First-principles data

r²SCAN+rVV10 predicts that MoO<sub>3</sub> (100) grown on KF (100) has a work per unit area to separate the interface into two free surfaces of 0.175 J/m2, a shortest interatomic distance across the interface of 2.87 Å and an interface dipole barrier of 0.704 eV.

r²SCAN+rVV10 predicts that a Cu2ZnGeS4(103) [I-42m]/Zr3GeO8(103) [I-42m] junction, fit 2 has a work per unit area to separate the interface into two free surfaces of 1.36 J/m2, a shortest interatomic distance across the interface of 1.96 Å and an interface dipole barrier of 0.923 eV.